With PBE+D3(BJ), we obtain for InSbSTe2 (R3m) a ΔEf of -0.21 eV per atom.
With DFT (PBEsol), we obtain for a 2D sheet of S₂Se₄SnTaZr (remark: doubtful: it includes the strain energy of another functional's geometry) a mixing energy relative to isostructural ZrTaSnS₆ and ZrTaSnSe₆ sheets of -2.773 meV per atom.
With DFT (PBE), we obtain for Cu₂PbS₄Zn(100) (I-4) (film thickness 5.5 Å) a surface energy γ of 0.37 J/m2.
Calculations on Al₆As₈BGa (P3m1) with GFN1-xTB (tight binding) yield an atomic volume of 20.9 Å^3/atom.
With DFT (PBE), we obtain for the (100) surface of YPt2Ga2 (I4/mmm) (6.2 Å film) an electron work function of 4.14 eV.
Calculations on antimony on the tin site in Ge₅Sn (I-4m2) (substituted fraction x = 1/5) with DFT (PBE) (remark: doubtful) yield a density of states N(E) averaged over approximately EF ± 0.4 eV of 0.126 states/eV per atom.
With DFT (PBE), we obtain for ordered In₀.₅Ga₀.₅P₀.₅As₀.₅ (P3m1) an atomic volume of 25.1 Å^3/atom.
Calculations on ordered Ge₀.₅Si₀.₅O₂ (Cmmm) with HSE06@PBE yield a computed Eg (direct) of 4.896 eV.
Calculations on a neutral silicon vacancy defect (site 3 of 3) in C₃Ge₂Si₃Sn₂ (Cm) (30-atom supercell) with DFT (PBEsol) yield a density of states N(E) averaged over approximately EF ± 0.4 eV of 0.151 states/eV per atom.
With MACE-MPA-0 (machine-learned potential), we obtain for cubic barium tin oxide (Pm-3m) an incompressibility of 133 GPa. Experiment gives BaSnO3 (Pm-3m) a bulk modulus of 145.87 GPa (ceramic, 298 K, 95% dense, derived from measured E and G).
Calculations on cadmium on the aluminum site in Al₂Si₂Sr (P-3m1) (substituted fraction x = 1/12) with DFT-LDA (remark: doubtful: it includes the strain energy of another functional's geometry) yield a substitution energy E_sub of 0.62 eV.
Calculations on phosphorus on the sulfur site in TiS₂ (titanium(IV) sulfide) (P-3m1) (substituted fraction x = 1/18) with GFN1-xTB (tight binding) (remark: doubtful: it relaxed to a cell whose proportions differ from the given one's by over 8%) yield a density of states N(E) averaged over approximately EF ± 0.4 eV of 0.843 states/eV per atom.
With r²SCAN+D3(BJ), we obtain for the (010) surface of Ga (Cmce) (19.1 Å film) a density of states N(E) averaged over approximately EF ± 0.2 eV of 0.402 states/eV per atom.
Calculations on LiTaZr(10-10) (P6₃/mmc) (film thickness 8.2 Å) with optB88-vdW yield a density of states N(E) averaged over approximately EF ± 0.2 eV of 0.889 states/eV per atom.
With MACE-MPA-0 (machine-learned potential), we obtain for CHf₄N₆SiZr₄ (P2/m) an atomic volume of 12.8 Å^3/atom.
Calculations on the (11-20) surface of MgCdS2 (P3m1) (8.1 Å film) with HSE06@PBE yield an E_vac − E_CBM of 3.55 eV.
With DFT (PBEsol), we obtain for Co₂CrO₆Pd₃(010) (C2/m) (film thickness 12.8 Å) a density of states N(E) averaged over approximately EF ± 0.2 eV of 0.457 states/eV per atom, a spin polarization ratio near the Fermi energy of 7.05 % and a largest local magnetic moment (spin contribution) of 2.156 μ_B.
Calculations on Ag₂CuSn (Pmn2₁) with DFT (PBE) yield a density of states N(E) averaged over approximately EF ± 0.2 eV of 0.267 states/eV per atom.
With DFT-LDA, we obtain for a neutral cadmium-on-tin antisite (site 2 of 2) in Cd₂O₈Sn₃ (C2/m) (pure-element reservoirs, 26-atom supercell) (remark: doubtful: it includes the strain energy of another functional's geometry) a defect formation energy of 4.87 eV.
Calculations on oxygen on the carbon site (site 1 of 8) in ordered HfTa₁.₅Nb₁.₅C₄ (Cm) (doped with 6.25% oxygen) with r2SCAN meta-GGA yield a density of states N(E) averaged over approximately EF ± 0.4 eV of 0.273 states/eV per atom.
With r2SCAN meta-GGA, we obtain for C₂GeMo (P3m1) (remark: doubtful: it includes the strain energy of another functional's geometry) a ΔEf of 0.46 eV per atom.
With DFT (PBE), we obtain for Ir substituting for Pt in CoPtNi (P3m1) (1 in 9) (remark: doubtful) a substitution energy E_sub of 0.17 eV.
Calculations on a (110) thin film of RuAl (ruthenium monoaluminide) (~12 Å thick) with DFT-LDA yield a density of states N(E) averaged over approximately EF ± 0.2 eV of 0.889 states/eV per atom.
Calculations on K4Ag2AsP (Amm2) with rSCAN (remark: doubtful: it includes the strain energy of another functional's geometry) yield a ΔEf of -0.45 eV per atom.